Relaxed structures from a DFT study of Ni on W's site at the 1/2⟨111⟩ edge dislocation in W (Im-3m)

They can include metastable forms and reference structures, such as a clean host or a free molecule. Learned potentials proposed many of the starting structures, and made any amorphous part.

The defect in the dipole's cell (NiW608), relaxed in PBEsol with the first 431 atoms held:
609
Lattice="39.8148 0 0 0.4843 31.2347 -2.5757 0 0 7.7272" pbc="T T T"
W 19.298 15.622 -1.289
W 0.711 15.689 -1.291
W 3.355 15.82 -1.294
W 16.659 15.759 -1.286
W 6.01 15.929 -1.294
W 14.012 15.882 -1.284
W 8.679 15.984 -1.291
W 11.351 15.967 -1.287
W 0.592 20.234 -1.29
W 19.429 20.182 -1.291
W 3.272 20.339 -1.292
W 16.762 20.297 -1.286
W 5.967 20.417 -1.292
W 11.377 20.444 -1.288
W 14.076 20.389 -1.286
W 8.672 20.455 -1.29
W 3.152 24.807 -1.289
W 16.925 24.777 -1.291
W 5.909 24.88 -1.291
W 8.663 24.918 -1.29
W 11.415 24.911 -1.289
W 14.168 24.861 -1.289
W 19.92 29.047 -1.291
W 40.011 29.091 -1.287
W 3.028 29.21 -1.289
W 17.08 29.177 -1.29
W 5.849 29.31 -1.29
W 14.257 29.289 -1.29
W 8.653 29.368 -1.291
W 11.45 29.361 -1.29
W 5.374 9.097 -0.057
W 7.901 9.272 -0.063
W 0.574 0.068 -0.001
W 17.627 0.074 -0.002
W 3.426 0.197 -0.001
W 14.772 0.211 -0.003
W 6.273 0.311 -0.003
W 11.928 0.324 0
W 9.102 0.365 -0.002
W 26.237 4.12 -0.001
W 29.012 4.095 0
W 31.789 4.123 0.001
W 23.455 4.192 0
W 34.573 4.195 0
W 20.657 4.295 0.002
W 37.372 4.295 -0.003
W 0.37 4.408 -0.006
W 17.84 4.415 0.005
W 3.21 4.536 -0.01
W 14.991 4.553 0.006
W 6.105 4.687 -0.01
W 12.079 4.715 -0.001
W 9.093 4.819 0
W 23.569 8.638 -0.002
W 26.292 8.576 -0.002
W 29.019 8.553 -0.001
W 31.748 8.574 0.001
W 34.474 8.634 0.002
W 20.855 8.729 0.001
W 37.193 8.722 -0.002
W 18.154 8.838 0.008
W 39.901 8.827 -0.008
W 2.76 8.949 -0.023
W 15.489 8.968 0.026
W 10.375 9.293 0.041
W 29.024 13.022 -0.001
W 31.713 13.048 0.002
W 23.664 13.137 -0.005
W 26.338 13.055 -0.004
W 34.39 13.124 0.003
W 37.052 13.234 0.002
W 21.007 13.252 -0.003
W 18.364 13.384 -0.001
W 39.701 13.363 0
W 2.523 13.502 -0.004
W 15.731 13.528 0.002
W 5.157 13.643 -0.005
W 7.801 13.742 -0.004
W 13.098 13.666 0.002
W 10.452 13.753 0
W 21.111 17.813 -0.002
W 18.472 17.949 0.001
W 39.592 17.923 -0.003
W 2.43 18.047 -0.005
W 5.097 18.148 -0.005
W 15.82 18.071 0.002
W 7.779 18.21 -0.003
W 10.468 18.217 0
W 13.151 18.166 0.002
W 18.644 22.481 -0.005
W 2.308 22.552 -0.002
W 5.031 22.632 -0.004
W 15.933 22.578 -0.001
W 7.758 22.681 -0.003
W 10.486 22.687 -0.001
W 13.212 22.651 0
W 18.875 26.91 -0.005
W 2.158 26.983 0
W 16.072 27.02 -0.002
W 4.952 27.076 -0.002
W 7.733 27.134 -0.003
W 10.508 27.145 -0.002
W 13.285 27.104 -0.001
W 38.972 31.217 -0.001
W 12.895 9.13 0.063
W 7.845 6.914 1.249
W 22.458 2.027 1.288
W 36.509 2.071 1.286
W 19.623 2.152 1.289
W 39.346 2.193 1.285
W 2.385 2.325 1.284
W 16.77 2.29 1.288
W 13.895 2.44 1.286
W 5.261 2.468 1.286
W 8.141 2.579 1.282
W 11.014 2.568 1.288
W 28.098 6.325 1.287
W 30.85 6.332 1.288
W 22.591 6.436 1.289
W 25.346 6.362 1.287
W 33.605 6.383 1.288
W 19.829 6.534 1.292
W 36.365 6.465 1.286
W 17.058 6.646 1.3
W 39.13 6.564 1.281
W 2.091 6.674 1.271
W 4.908 6.789 1.259
W 14.248 6.765 1.31
W 11.331 6.902 1.325
W 25.418 10.831 1.284
W 28.12 10.79 1.286
W 30.826 10.796 1.288
W 33.528 10.847 1.29
W 22.728 10.913 1.284
W 36.219 10.936 1.29
W 20.054 11.022 1.287
W 38.894 11.047 1.287
W 17.401 11.149 1.293
W 1.731 11.175 1.279
W 4.355 11.326 1.27
W 14.775 11.3 1.302
W 6.958 11.479 1.267
W 9.565 11.543 1.288
W 12.173 11.461 1.306
W 22.818 15.442 1.283
W 20.178 15.576 1.285
W 38.766 15.598 1.287
W 1.592 15.734 1.284
W 17.539 15.714 1.289
W 14.896 15.844 1.292
W 4.239 15.86 1.281
W 12.24 15.945 1.29
W 6.899 15.955 1.283
W 9.57 15.986 1.287
W 1.483 20.271 1.284
W 17.653 20.261 1.288
W 4.169 20.369 1.283
W 6.868 20.435 1.285
W 12.278 20.431 1.289
W 14.973 20.361 1.29
W 9.574 20.457 1.287
W 1.309 24.746 1.289
W 17.845 24.745 1.283
W 4.072 24.835 1.286
W 15.086 24.836 1.286
W 6.828 24.898 1.285
W 9.58 24.921 1.286
W 12.332 24.899 1.287
W 1.141 29.131 1.288
W 18.025 29.135 1.285
W 3.97 29.246 1.286
W 6.786 29.336 1.285
W 12.383 29.343 1.285
W 15.196 29.255 1.286
W 9.586 29.374 1.285
W 3.644 8.994 2.544
W 6.228 9.16 2.504
W 8.746 9.3 2.54
W 18.579 0.028 2.575
W 1.525 0.112 2.575
W 4.377 0.238 2.574
W 15.724 0.166 2.573
W 7.218 0.338 2.571
W 12.874 0.291 2.574
W 10.042 0.362 2.574
W 27.163 4.106 2.575
W 29.937 4.099 2.576
W 32.716 4.143 2.576
W 24.384 4.164 2.575
W 35.505 4.226 2.575
W 21.591 4.258 2.577
W 38.308 4.331 2.572
W 1.313 4.449 2.568
W 18.781 4.373 2.579
W 15.946 4.505 2.583
W 4.167 4.583 2.566
W 7.089 4.737 2.574
W 13.058 4.661 2.581
W 10.076 4.81 2.566
W 24.476 8.614 2.573
W 27.2 8.563 2.574
W 29.928 8.555 2.576
W 32.656 8.59 2.577
W 21.758 8.696 2.575
W 35.381 8.661 2.577
W 19.052 8.8 2.581
W 38.098 8.755 2.572
W 0.982 8.865 2.564
W 16.375 8.921 2.593
W 13.754 9.07 2.625
W 11.222 9.255 2.642
W 27.232 13.038 2.573
W 29.921 13.024 2.576
W 24.554 13.105 2.571
W 32.607 13.068 2.578
W 21.891 13.211 2.572
W 35.28 13.158 2.579
W 19.244 13.339 2.574
W 37.936 13.276 2.577
W 0.766 13.408 2.574
W 16.608 13.479 2.577
W 3.401 13.55 2.571
W 13.976 13.623 2.578
W 6.037 13.683 2.571
W 11.336 13.732 2.577
W 8.685 13.758 2.573
W 19.353 17.905 2.576
W 0.66 17.966 2.572
W 16.705 18.033 2.577
W 3.317 18.084 2.57
W 14.043 18.138 2.578
W 5.99 18.174 2.571
W 8.675 18.219 2.573
W 11.364 18.205 2.576
W 16.838 22.548 2.574
W 3.215 22.581 2.572
W 14.12 22.63 2.576
W 5.939 22.653 2.572
W 8.667 22.688 2.573
W 11.395 22.68 2.575
W 3.09 27.016 2.574
W 17.005 26.986 2.572
W 5.88 27.1 2.573
W 8.658 27.144 2.573
W 11.433 27.137 2.574
W 14.212 27.08 2.574
W 20.015 31.216 2.575
W 3.022 6.712 3.841
W 5.87 6.835 3.829
W 5.223 11.382 3.842
W 7.826 11.514 3.846
W 20.57 2.109 3.864
W 37.454 2.111 3.861
W 0.48 2.236 3.86
W 17.724 2.243 3.864
W 3.342 2.372 3.86
W 14.856 2.39 3.862
W 6.223 2.512 3.862
W 11.973 2.532 3.86
W 9.099 2.584 3.859
W 26.263 6.345 3.862
W 29.015 6.322 3.863
W 31.768 6.345 3.864
W 23.51 6.408 3.863
W 34.524 6.407 3.863
W 20.75 6.499 3.866
W 37.286 6.497 3.86
W 0.238 6.599 3.854
W 17.984 6.607 3.872
W 15.193 6.724 3.884
W 8.96 6.919 3.85
W 12.319 6.864 3.899
W 26.318 10.813 3.861
W 29.022 10.786 3.862
W 31.728 10.808 3.864
W 23.624 10.882 3.859
W 34.427 10.874 3.866
W 20.943 10.983 3.861
W 37.113 10.971 3.865
W 18.283 11.105 3.866
W 39.78 11.088 3.86
W 2.609 11.222 3.852
W 15.648 11.246 3.874
W 13.041 11.413 3.883
W 10.437 11.53 3.874
W 23.701 15.4 3.858
W 21.058 15.53 3.86
W 37.005 15.508 3.865
W 39.646 15.643 3.862
W 18.419 15.668 3.863
W 2.473 15.778 3.858
W 15.778 15.802 3.867
W 5.124 15.897 3.857
W 13.127 15.916 3.867
W 7.788 15.974 3.86
W 10.46 15.981 3.864
W 18.542 20.222 3.863
W 2.377 20.306 3.859
W 15.868 20.331 3.865
W 5.068 20.395 3.859
W 7.77 20.447 3.861
W 13.178 20.412 3.865
W 10.476 20.453 3.863
W 18.767 24.71 3.857
W 2.231 24.778 3.863
W 16.005 24.808 3.861
W 4.99 24.859 3.861
W 7.746 24.911 3.861
W 10.498 24.919 3.862
W 13.25 24.882 3.862
W 18.971 29.092 3.86
W 2.086 29.171 3.863
W 16.137 29.217 3.861
W 4.91 29.28 3.861
W 13.319 29.319 3.861
W 7.72 29.356 3.861
W 10.518 29.371 3.861
W 16.676 0.12 5.149
W 5.325 0.277 5.149
W 13.822 0.253 5.149
W 8.161 0.356 5.148
W 36.438 4.259 5.149
W 39.246 4.369 5.146
W 2.259 4.491 5.142
W 5.133 4.634 5.141
W 11.078 4.768 5.137
W 25.384 8.593 5.149
W 39.001 8.79 5.146
W 1.873 8.905 5.135
W 4.513 9.043 5.108
W 7.064 9.223 5.073
W 28.128 13.027 5.149
W 25.445 13.078 5.147
W 22.777 13.173 5.147
W 20.125 13.295 5.148
W 1.645 13.455 5.149
W 4.278 13.598 5.146
W 6.918 13.717 5.147
W 1.544 18.008 5.147
W 4.206 18.118 5.146
W 6.884 18.195 5.147
W 17.742 22.515 5.148
W 4.122 22.608 5.147
W 6.848 22.669 5.148
W 17.939 26.949 5.147
W 6.806 27.119 5.148
W 9.583 27.148 5.149
W 15.141 27.052 5.149
W 39.438 0.025 5.15
W 2.475 0.155 5.151
W 10.984 0.347 5.151
W 25.311 4.14 5.151
W 28.088 4.098 5.151
W 30.863 4.108 5.152
W 22.524 4.224 5.152
W 33.644 4.167 5.151
W 19.72 4.334 5.154
W 16.896 4.459 5.158
W 14.028 4.606 5.156
W 8.095 4.783 5.159
W 28.11 8.556 5.15
W 30.838 8.562 5.152
W 33.565 8.611 5.153
W 22.663 8.666 5.15
W 36.287 8.69 5.151
W 19.952 8.763 5.154
W 17.263 8.878 5.163
W 14.616 9.017 5.187
W 12.057 9.2 5.225
W 9.556 9.3 5.156
W 30.817 13.033 5.152
W 33.499 13.094 5.154
W 36.167 13.195 5.154
W 38.819 13.319 5.152
W 17.486 13.431 5.151
W 14.854 13.577 5.154
W 12.218 13.703 5.154
W 9.568 13.762 5.15
W 20.233 17.86 5.15
W 17.589 17.992 5.153
W 14.932 18.106 5.154
W 9.572 18.221 5.15
W 12.259 18.189 5.153
W 1.403 22.52 5.151
W 15.027 22.606 5.151
W 9.577 22.69 5.15
W 12.304 22.668 5.151
W 1.223 26.947 5.152
W 4.022 27.047 5.15
W 12.358 27.123 5.15
W 20.968 31.17 5.151
W 21.515 2.067 6.44
W 18.675 2.197 6.44
W 38.399 2.151 6.436
W 1.431 2.28 6.436
W 15.814 2.339 6.439
W 4.301 2.42 6.437
W 12.933 2.49 6.436
W 7.182 2.55 6.436
W 10.057 2.582 6.439
W 27.181 6.332 6.438
W 29.933 6.325 6.439
W 24.428 6.383 6.439
W 32.686 6.362 6.44
W 35.444 6.435 6.438
W 21.671 6.467 6.441
W 38.208 6.53 6.435
W 1.163 6.636 6.426
W 18.907 6.569 6.446
W 3.961 6.749 6.413
W 6.849 6.882 6.393
W 27.219 10.799 6.437
W 29.924 10.788 6.439
W 32.629 10.825 6.441
W 21.835 10.947 6.436
W 24.52 10.855 6.435
W 35.324 10.903 6.442
W 38.005 11.008 6.439
W 0.849 11.131 6.433
W 19.167 11.063 6.44
W 16.523 11.196 6.447
W 3.483 11.273 6.424
W 6.089 11.435 6.417
W 8.694 11.537 6.429
W 21.938 15.485 6.435
W 37.886 15.553 6.44
W 16.128 6.685 6.456
W 13.293 6.811 6.466
W 10.273 6.922 6.451
W 13.906 11.357 6.457
W 11.304 11.501 6.455
W 29.901 19.738 -1.259
W 27.299 19.766 -1.287
W 32.508 19.808 -1.264
W 24.689 19.887 -1.301
W 22.072 20.046 -1.295
W 35.116 19.967 -1.273
W 37.749 20.108 -1.284
W 28.31 24.327 -1.265
W 25.289 24.431 -1.315
W 34.648 24.49 -1.268
W 22.461 24.556 -1.303
W 37.441 24.605 -1.279
W 0.39 24.712 -1.285
W 19.687 24.674 -1.296
W 28.529 28.652 -1.311
W 31.407 28.675 -1.297
W 25.659 28.753 -1.295
W 34.29 28.814 -1.295
W 22.778 28.905 -1.292
W 37.164 28.963 -1.289
W 31.762 24.359 -1.239
W 26.537 22.056 -0.051
W 26.383 17.549 0.002
W 29.029 17.5 0.007
W 31.674 17.536 0.008
W 34.316 17.644 0.006
W 23.744 17.666 -0.001
W 36.951 17.785 0.002
W 29.029 22.056 0.043
W 23.973 22.222 -0.029
W 34.094 22.192 0.043
W 36.731 22.333 0.015
W 21.33 22.365 -0.011
W 39.414 22.45 0.004
W 27.489 26.481 0.01
W 30.485 26.47 -0.047
W 24.555 26.638 -0.009
W 33.466 26.6 0.002
W 21.697 26.784 -0.008
W 36.341 26.751 0.004
W 39.167 26.874 0.002
W 27.611 30.889 -0.008
W 30.431 30.874 -0.004
W 24.773 30.988 -0.004
W 33.265 30.957 -0.005
W 21.92 31.124 0
W 36.117 31.085 -0.005
W 31.539 22.029 0.089
Ni 30.176 24.236 1.112
W 25.279 1.921 1.285
W 28.079 1.866 1.284
W 30.873 1.882 1.284
W 33.682 1.959 1.287
W 25.471 15.33 1.285
W 28.137 15.269 1.287
W 30.806 15.276 1.293
W 33.47 15.348 1.294
W 36.122 15.464 1.291
W 28.168 19.748 1.285
W 25.555 19.83 1.274
W 30.765 19.764 1.318
W 33.373 19.861 1.31
W 22.947 19.995 1.279
W 35.99 20.015 1.299
W 20.312 20.138 1.284
W 38.633 20.151 1.29
W 26.248 24.372 1.255
W 32.788 24.388 1.324
W 23.401 24.518 1.268
W 35.596 24.529 1.306
W 20.609 24.636 1.279
W 38.362 24.642 1.294
W 29.489 28.63 1.274
W 26.615 28.707 1.278
W 32.371 28.72 1.28
W 23.736 28.855 1.284
W 35.253 28.867 1.284
W 20.87 29.001 1.285
W 38.115 29.006 1.287
W 27.366 21.976 2.541
W 24.837 22.17 2.539
W 28.51 26.373 2.548
W 31.485 26.47 2.535
W 27.264 17.521 2.578
W 29.911 17.5 2.582
W 24.623 17.623 2.575
W 32.555 17.568 2.582
W 35.194 17.691 2.581
W 21.989 17.764 2.574
W 37.83 17.831 2.576
W 29.859 22.049 2.61
W 34.967 22.242 2.606
W 22.219 22.321 2.56
W 19.542 22.443 2.57
W 37.622 22.374 2.586
W 0.501 22.486 2.577
W 25.527 26.579 2.566
W 22.645 26.739 2.567
W 34.434 26.655 2.578
W 37.287 26.795 2.581
W 19.812 26.871 2.57
W 40.103 26.911 2.577
W 25.724 30.948 2.573
W 28.554 30.865 2.567
W 31.373 30.894 2.57
W 34.216 30.998 2.572
W 22.871 31.078 2.575
W 37.068 31.129 2.572
W 32.384 22.082 2.659
W 27.226 24.329 3.837
W 24.333 24.475 3.847
W 21.533 24.597 3.849
W 27.587 28.644 3.84
W 26.213 1.897 3.861
W 29.009 1.865 3.861
W 31.807 1.902 3.861
W 23.401 1.989 3.863
W 34.622 1.994 3.862
W 26.359 15.304 3.861
W 29.026 15.264 3.865
W 31.695 15.293 3.869
W 34.355 15.384 3.869
W 29.034 19.723 3.873
W 26.427 19.789 3.856
W 31.629 19.784 3.885
W 23.821 19.944 3.854
W 34.244 19.913 3.882
W 21.194 20.093 3.858
W 36.868 20.064 3.871
W 39.519 20.193 3.863
W 30.755 24.309 3.895
W 33.704 24.448 3.892
W 36.514 24.566 3.878
W 39.284 24.678 3.868
W 30.455 28.642 3.852
W 24.699 28.8 3.859
W 33.326 28.761 3.852
W 36.209 28.916 3.861
W 21.824 28.955 3.86
W 39.064 29.05 3.865
W 22.867 17.715 5.149
W 28.218 21.974 5.13
W 25.692 22.109 5.109
W 23.1 22.273 5.131
W 20.439 22.404 5.143
W 29.49 26.398 5.128
W 26.506 26.517 5.146
W 32.482 26.536 5.142
W 23.597 26.691 5.143
W 20.753 26.828 5.144
W 26.668 30.914 5.142
W 29.492 30.862 5.143
W 32.319 30.922 5.147
W 23.823 31.033 5.15
W 35.165 31.041 5.147
W 38.02 31.173 5.149
W 28.147 17.506 5.155
W 30.792 17.513 5.16
W 25.503 17.583 5.153
W 33.434 17.606 5.156
W 36.072 17.738 5.156
W 38.711 17.877 5.15
W 30.705 21.976 5.234
W 33.231 22.142 5.213
W 35.844 22.29 5.173
W 38.515 22.413 5.158
W 35.39 26.705 5.157
W 38.227 26.834 5.155
W 27.147 1.878 6.436
W 29.941 1.869 6.436
W 32.743 1.928 6.437
W 24.34 1.953 6.437
W 35.564 2.031 6.438
W 27.248 15.281 6.439
W 29.916 15.267 6.442
W 32.583 15.319 6.445
W 24.586 15.365 6.435
W 35.238 15.423 6.443
